When Al4P2AsSb [Cm] is calculated with DFT-PBEsol, the avg. NN distance at the Al site (4 neighbors) is 2.467 Å. When ordered AlP0.25As0.75 [Cm] is calculated with DFT-PBE, the avg. NN distance at the Al site (4 neighbors) is 2.458 Å. When InAl5P6 [Cm] is calculated with DFT (r2SCAN), the avg. NN distance at the Al site (4 neighbors) is 2.382 Å. When AlNbP2I2 [P2/m] is calculated with PBE+D3(BJ), the avg. NN distance at the Al site (4 neighbors) is 2.390 Å. We ran DFT-PBE on Al3As2Sb [Cm] and found that its avg. NN distance at the Al site (4 neighbors) is 2.558 Å. When Al3PAsSb [Cm] is calculated with DFT-PBEsol, the avg. NN distance at the Al site (4 neighbors) is 2.501 Å.